Compound	Symmetry	Case	Theory	Volume [Å³ per atom]
BaSrAl₄S₈	#21	-1% (100) biaxial strain	HSE	24